First-principles data

formula; system; theory; remark; segregation energy (mid-film reference, negative values favorable) [eV per Gd]
a free-standing (001) film of 6 cation layers cut from polar orthorhombic (Pca21) Hf0.5Zr0.5O2; polar axis c, Hf and Zr in alternate planes, 1×2 cell, with 2 × (OH⁻ added on the positive face and H⁺ added on the negative face), doped with 2 Gd for Hf and 1 O vacancy per 53 Å² cell, dopants in the outermost cation layer at the polarization's positive face; r2SCAN on r2SCAN+rVV10 geometries; "the same calculation in r2SCAN+rVV10 missed its lab check; includes a lasting rearrangement of the host; the doped film is only metastable with the dopants in the middle"; -0.478
a free-standing (100) film of 6 cation layers cut from polar orthorhombic (Pca21) ZrO2; polar axis c, 1×2 cell, bare, doped with 2 Gd for Zr and 1 O vacancy per 51 Å² cell, dopants in the outermost cation layer; one-shot HSE06 on r2SCAN+rVV10 orbitals and geometries; "the same calculation in r2SCAN+rVV10 missed its lab check; the doped film is only metastable; the doped film is only metastable with the dopants in the middle"; -0.426